Computed values

monoclinic HfO2, Cu_{i} defect, net spin 0 μB at charge +3 and 1 μB at charge +2 by r²SCAN → mass-weighted displacement ΔQ between charge states +3 and +2 1.85 amu^½ Å, max. atomic displacement, +3/+2 0.09 Å